adsorbed CH4 on bare W(110), undissociated, 0.88 molecules/nm² by r2SCAN+rVV10 => net Bader charge on the adsorbate -0.03 e, work function change on adsorption -0.20 eV
SiH4(a) + I(a) → SiH3(a) + HI(a) on tetragonal MoSi2(112) (Si-terminated) by harmonic transition-state theory on r2SCAN+rVV10//rev-vdW-DF2 (remark: the same calculation in rev-vdW-DF2 missed its lab check on barriers) => log10 of the forward rate constant in s⁻¹ (200 °C, per site at unit coverages) 0.3, log10 of the forward rate constant in s⁻¹ (300 °C, per site at unit coverages) 2.2, log10 of the forward rate constant in s⁻¹ (400 °C, per site at unit coverages) 3.6, log10 of the backward rate constant in s⁻¹ (300 °C, per site at unit coverages) 8.8
gas-phase dissociative ionization e⁻ + Zr(OMe)4 → Zr(OMe)3 + OCH3⁺ (rearranged) + 2 e⁻ by r2SCAN-D4//ωB97X-D3(BJ) (remark: not checked against measurements) => thermochemical threshold energy at 0 K 12.04 eV
cubic AlZr3 (Pm-3m, No. 221), Cl substituting for Zr in an off-center position by RPBE (remark: not checked against measurements) => formation energy relative to that of Cl's most stable site (extreme Zr-rich limit, where a native defect costs no energy) 0.57 eV, formation energy relative to that of Cl's most stable site (extreme Al-rich limit, where a native defect costs no energy) 0.00 eV, formation energy relative to that of Cl's most stable site (chemical potentials midway between their two extremes) 0.00 eV
gaseous SnH3(NMe2)⁺, doublet, cation of: (dimethylamido)trihydridotin by ωB97X-D3(BJ) => zero-point energy 2.760 eV
gas-phase reaction Ti(NMe2)3(acac) → Ti(NMe2)3 + acac, acac: acetylacetonato by PBE0-D3(BJ) (remark: not checked against measurements) => bond dissociation enthalpy at 298 K 415.7 kJ/mol, reaction entropy at 298 K and 1 bar 213 J/(mol K)
the gas-phase dissociation CH3CF=CH2 → CH2CFCH2 + H, parent molecule: 2-fluoropropene by B2GP-PLYP-D3(BJ)//ωB97X-D3(BJ) (remark: not checked against measurements) => bond dissociation energy at 0 K 3.73 eV
InGaZnO4 with an amorphous structure, 11 O atoms (those within 4 Å of the defect) at an O vacancy (charge 0; the missing O was bonded to 2 In, 1 Ga and 1 Zn; nearest metals In at 2.1 Å, Zn at 2.2 Å, In at 2.3 Å, Ga at 2.4 Å and Zn at 3.3 Å) by r2SCAN (remark: not checked against measurements; a learned potential made the glass) => mean initial-state O 1s binding-energy shift (relative to the same atoms without the defect) 0.11 eV
MnP-type NiSi polycrystalline interconnect with a 1 nm dielectric liner, depth-to-width ratio 2, at 295 K, specularity p = 0, grain length equal to conductor width by LAK + a Boltzmann-Landauer line model (remark: not checked against measurements; some of the line model's inputs missed their lab checks; the grain boundaries' resistance may not be converged; the grain boundaries' resistance may depend on the cell) => resistance per length (8 nm wide trench) 6860 Ω/μm, resistance per length (10 nm wide trench) 3220 Ω/μm, resistance per length (15 nm wide trench) 905 Ω/μm, resistance per length (20 nm wide trench) 391 Ω/μm, resistance per length (50 nm wide trench) 35.0 Ω/μm, resistance per length (12 nm wide trench) 1800 Ω/μm
reaction Ti(N(CH3)2)2(NH2)Cl* → Ti(N(CH3)2)2Cl* + NH2* on N/Ti-terminated TiN(100) by harmonic transition-state theory on r2SCAN+rVV10//rev-vdW-DF2 (remark: the same calculation in rev-vdW-DF2 missed its lab check on barriers) => log10 of the forward rate constant in s⁻¹ (200 °C) -3.6, log10 of the forward rate constant in s⁻¹ (300 °C) -0.5, log10 of the forward rate constant in s⁻¹ (400 °C) 1.6, log10 of the backward rate constant in s⁻¹ (300 °C, per site at unit coverages) 10.2
5-ML WS2 with AbA/CaC/AcA/CaC/AbA interlayer registry, stacking written from the bottom layer up, anion sites capitalized by LDA (remark: not checked against measurements) => spacing between the facing atomic planes of layers 1 and 2 (from the bottom) 2.943 Å, spacing between the facing atomic planes of layers 2 and 3 (from the bottom) 2.949 Å, spacing between the facing atomic planes of layers 3 and 4 (from the bottom) 2.949 Å, spacing between the facing atomic planes of layers 4 and 5 (from the bottom) 2.943 Å
gaseous SiF(OEt)⁺, doublet, cation of: ethoxofluorosilicon by ωB97X-D3(BJ) => zero-point energy 2.014 eV
α-cristobalite SiO2(101) slab with single (Q3) silanols at a coverage of 4.9 nm⁻², O atom (in C6H14O3V; bonded to C and V; one of 2 alike) of the adsorbed product of the step O-H* + VO(OiPr)3 → O-VO(OiPr)2* + iPrOH, surface coverage 0.61 nm⁻² by HSE06 ΔSCF on r2SCAN+rVV10 geometries (remark: not checked against measurements; the product may have lower forms) => core-level O 1s binding-energy shift (relative to O bonded to C and V in gaseous VO(OiPr)3) 0.57 eV
H* + RuH2* → H2* + RuH* on Al-terminated RuAl(100) by optB88-vdW//rev-vdW-DF2 (remark: this method puts whole depositions too far uphill) => reaction energy (each species adsorbed separately) 1.21 eV
2H-aluminum nitride, C_Al, charge +2, spin 1/2, about Cs symmetry, nucleus: N with 3 Al at 1.88 to 1.90 Å, with the most spin by r2SCAN on HSE06 geometries (remark: in a test radical the isotropic part was over 25% off the all-electron value) => isotropic ¹⁴N hyperfine coupling a 47.4 MHz, axial ¹⁴N hyperfine coupling b (A∥ = a + 2b) 37.2 MHz
In-Ga-Zn oxide (amorphous, 3:1:2 metal atomic ratio), O atom (bonded to 2 In and 1 Ga; 3.13 Å from the defect) at an O vacancy holding one H (charge +1; as H on metal; the missing O was bonded to 2 In and 2 Zn; nearest metals Zn at 1.8 Å, In at 2.1 Å, In at 2.5 Å, Zn at 2.6 Å and In at 3.1 Å) by HSE06 on r2SCAN geometries (remark: such values missed their lab check; a learned potential made the glass) => quadrupole coupling C_Q of ¹⁷O 5.72 MHz
wurtzite gallium(III) nitride, F_N, q = +2, defect density 1×10²⁰ cm⁻³, RTA at 300 K, without phonon-carrier scattering by r2SCAN + T-matrix and Boltzmann transport (remark: this method missed its lab check on dopants that give free carriers; the defect's scattering is probably a little low) => phonon frequency (below which 50% of the heat is carried) 2.0 THz, phonon mean free path (below which 50% of the heat is carried) 1100 nm
gas-phase dissociative electron attachment e⁻ + Rh(C5Me5)(C2H4) → Rh(C5Me5)⁻ + C2H4 by r2SCAN-D4//ωB97X-D3(BJ) (remark: not checked against measurements) => thermochemical threshold energy at 0 K 1.53 eV
clean ruthenium (0001) surface, reaction Ru(EtCp)2 → C14H17Ru* + H* (by C-H scission; Ru(EtCp)2 = bis(ethylcyclopentadienyl)ruthenium) at a full inhibitor layer of benzaldehyde (bound by benzaldehyde → C7H5O* + ½ H2; 2.5 per nm²), less one molecule per cell,, surface cell area 1.57 nm², p = 10 Pa by transition-state theory on rev-vdW-DF2//r2SCAN+rVV10 (remark: not checked against measurements; assumes that the H is carried off; with estimated vibrations) => log10 of the net rate per site in s⁻¹, ignoring competing reactions (150 °C) 4.1, log10 of the net rate per site in s⁻¹, ignoring competing reactions (250 °C) 3.5, log10 of the net rate per site in s⁻¹, ignoring competing reactions (350 °C) 2.8
otherwise clean Si(001)-2×1, reaction SiH2* → Si* + H2(g) (elimination from an adsorbed fragment; the group's H leaves with one of its own H atoms) bridging the two atoms of one dimer (Si and Si), 2.36 nm² cell by transition-state theory on HSE06-D3(BJ)//r2SCAN+rVV10 (remark: not checked against measurements; a higher saddle may lie on the way) => log10 of the rate constant of crossing the barrier in s⁻¹ (400 °C) 1.7, log10 of the rate constant of crossing the barrier in s⁻¹ (600 °C) 4.7, log10 of the rate constant of crossing the barrier in s⁻¹ (800 °C) 6.6, log10 of the rate constant of crossing the barrier in s⁻¹ (1000 °C) 7.9
gaseous Se(vinyl), name: vinylselenium by ωB97M-V//ωB97X-D3(BJ) (remark: a ground state's spin is unsure) => change in the cation's energy on relaxing from the neutral's geometry (the cation is rearranged) -0.15 eV
baddeleyite-type hafnia, H_i, charge +1, C1 symmetry, local vibrational mode: the 2nd highest of 2, a bend or wag of H across its bond to O by PBEsol at r2SCAN's lattice => harmonic wavenumber 926 cm-1
Pt2CdZn (P4/mmm) by r2SCAN+SOC (remark: not checked against measurements) => electron-phonon coupling constant λ 0.155, transport electron-phonon coupling constant λ_tr (along a) 0.159, transport electron-phonon coupling constant λ_tr (along c) 0.160, logarithmic average phonon energy ω_log 11.1 meV
a Si vacancy near the interface of SiO2 on Si0.75Ge0.25(001) strained to Si, 3.3 Å into the Si0.75Ge0.25 from interface 2, at a site bonded to 1 Ge + 3 Si by TASK (remark: one site in one model; one charge is only metastable; the defect moves or rebonds away from this site; a nearby site is lower; a lower state of another sort isn't counted; the same calculation in HSE06 missed its lab check) => transition level above valence band of Si0.75Ge0.25 (0/-1) -0.34 eV
rhombohedral Al4Zr2C5 (R-3m, No. 166), crystal structure from r2SCAN by LAK => mean Fermi velocity 4.18 ×10⁵ m/s
In-Ga-Zn oxide (amorphous, 3:1:1 metal atomic ratio), O atom (neighbours In at 2.01 Å (which has 5 O), In at 2.08 Å (6 O), In at 2.16 Å (5 O); 2.69 Å from the defect) at an O vacancy (charge +2; the missing O was bonded to 2 In and 2 Zn; nearest metals Zn at 2.2 Å, In at 2.4 Å, In at 2.5 Å, Zn at 2.7 Å and Ga at 3.4 Å) by r2SCAN (remark: not checked against measurements; a learned potential made the glass; without the cell's charged background, about 0.2 eV higher per unit of positive charge; with the core hole its sign may differ) => initial-state O 1s binding-energy shift (relative to its element's mean in the defect-free film) -0.22 eV, initial-state O 1s binding-energy shift (relative to the same atom without the defect) 0.61 eV
cubic silicon carbide (SiC) (F-43m, No. 216), C-site N at the (111) ESF, defect charge of +1 by PBEsol on r2SCAN geometries (remark: not checked against measurements) => segregation energy (on the site nearest the fault plane, negative if bound, from the side of the polar fault on which the guest's energy is lower) 0.163 eV, segregation energy (on the lowest site near the fault, negative if bound, from the side of the polar fault on which the guest's energy is lower) 0.040 eV
In-Ga-Zn oxide (amorphous, 5:1:3 metal atomic ratio), Zn atom (bonded to 4 O; 3.20 Å from the defect) at an O vacancy holding one H (charge -1; as H on metal; the missing O was bonded to 3 In and 1 Zn; nearest metals In at 1.7 Å, Zn at 2.1 Å, In at 2.5 Å, In at 2.6 Å and In at 3.4 Å) by r2SCAN (remark: not checked against measurements; a learned potential made the glass; it may ionize in a larger cell; metals trap two of the electrons, and in HSE06 such forms are almost never as stable as charge +1; without the cell's charged background, about 0.2 eV higher per unit of positive charge; with the core hole its sign may differ) => initial-state Zn 1s binding-energy shift (relative to its element's mean in the defect-free film) -0.12 eV, initial-state Zn 1s binding-energy shift (relative to the same atom without the defect) 0.03 eV
Al-doped monoclinic ZrO2 (P21/c) with Al on 6.25% of cation sites and charge-compensating vacancies on 1.56% of O sites, in-plane lattice fixed to the polar phase's (001) plane at +2% biaxial strain, most stable orientation of this phase, one Zr30Al2O63 special quasirandom structure by r2SCAN+rVV10 => effective coordination number of Al 5.1, mean bond length of Al 1.917 Å, effective coordination number of Zr 6.5, mean bond length of Zr 2.132 Å, effective coordination number of O 3.3, mean bond length of O 2.118 Å
bare Cu(111), Cl atom (bonded to Al, and to Cu of the surface) of intact adsorbed AlMe2Cl, coverage 1.14 per nm² by RPBE ΔSCF on r2SCAN+rVV10 geometries (remark: not checked against measurements) => core-level Cl 2p3/2 binding-energy shift (relative to Cl bonded to Al in gaseous AlMe2Cl, after adding the adsorbate-free surface's work function) -2.17 eV
bare α-Al2O3(0001), In atom (in CH3In; bonded to C, and to 3 O of the surface) of reacted InMe3 (split into CH3In (on O) and 2 × CH3 (on Al)), coverage 0.73 per nm² by PBEsol ΔSCF on r2SCAN+rVV10 geometries (remark: not checked against measurements; other products may be lower) => core-level In 3d5/2 binding-energy shift (relative to In bonded to 3 C in gaseous InMe3) -0.33 eV
clean (101) facet of anatase-phase TiO2, ordered monolayer of the carboxylic acid C7H6O2 (R-COOH → RCOO* + H*, R = phenyl, H* on a surface anion) by r2SCAN+rVV10 on rev-vdW-DF2 geometries (remark: not checked against measurements; a small difference, which magnifies errors; at one density or more, protons moved, so the layer isn't quite the equation's product) => reaction energy per added molecule (on going from 3.45 to 5.17 per nm², negative if favourable) -1.0 eV